Simulation summary

At the r²SCAN level, YIn5(BO3)6 (P-3) shows a net magnetic moment of 0.00 μB/atom.
According to r²SCAN, Sm$_{3}$IrIn$_{5}$ (P321, No. 150) (remark: 4f moments left out) has a net magnetic moment of 0.00 μB/atom.
According to r²SCAN, GdCu$_{6}$AlSb$_{6}$F$_{42}$ (P-1, No. 2) (remark: the magnetic order is undecided) has a net magnetic moment of 0.00 μB/atom.
At the GGA-PBEsol level, mercuric selenide (C2/c, No. 15) shows a net magnetic moment of 0.00 μB/atom.
At the r²SCAN level, Zn5BeCl4 (I-4) shows a net magnetic moment of 0.00 μB/atom.
According to r²SCAN, Ba$_{2}$MoO$_{5}$ (Pnma, No. 62) has a net magnetic moment of 0.00 μB/atom.
According to r²SCAN, Zr$_{2}$Co$_{3}$Ir (R-3m, No. 166) has a net magnetic moment of 0.65 μB/atom.
According to r2SCAN+rVV10, antimony(III) azide (P-1, No. 2) has a net magnetic moment of 0.00 μB/atom.
According to r2SCAN+rVV10, Ta2Se (P4/ncc) has a net magnetic moment of 0.00 μB/atom.
At the r²SCAN level, Ti2PdPb (P4/nmm) (remark: the magnetic order is undecided) shows a net magnetic moment of 0.00 μB/atom.
At the r²SCAN level, Pt$_{8}$Ag$_{14}$F (P3m1, No. 156) shows a net magnetic moment of 0.00 μB/atom.
At the r²SCAN level, Na2Pd3P (P4332) shows a net magnetic moment of 0.00 μB/atom.
According to r²SCAN, CdZnP$_{4}$ (P2$_{1}$/c, No. 14) has a net magnetic moment of 0.00 μB/atom.
At the HSE level, carborundum (Pnma, No. 62) shows a net magnetic moment of 0.00 μB/atom.
According to r2SCAN+rVV10, Ge$_{3}$Se$_{2}$S (P3m1, No. 156) has a net magnetic moment of 0.00 μB/atom.
At the r2SCAN+U level, CuZnF$_{5}$ (P2$_{1}$/c, No. 14) shows a net magnetic moment of 0.00 μB/atom.
According to r²SCAN, Zn$_{23}$SiS$_{24}$ (Cm, No. 8) has a net magnetic moment of 0.00 μB/atom.
At the r²SCAN level, Li2BaRuSi (P4/nmm) shows a net magnetic moment of 0.00 μB/atom.
According to r2SCAN+rVV10, CsRbHf$_{4}$Zr$_{4}$N$_{10}$ (P2/m, No. 10) has a net magnetic moment of 0.00 μB/atom.
According to HSE, Sr4Ti2GeO10 (I4/mmm) has a net magnetic moment of 0.00 μB/atom.
According to r²SCAN, NaSr$_{5}$Zn$_{6}$O$_{12}$ (Pm, No. 6) (remark: the magnetic order is undecided) has a net magnetic moment of 0.04 μB/atom.
At the r²SCAN level, Tl2Mg12Cd4InAlSe18 (P1) shows a net magnetic moment of 0.00 μB/atom.
At the r²SCAN level, InHf29N40 (C2/m) shows a net magnetic moment of 0.00 μB/atom.
At the r2SCAN+rVV10 level, CaGeAs (P2$_{1}$/m, No. 11) shows a net magnetic moment of 0.00 μB/atom.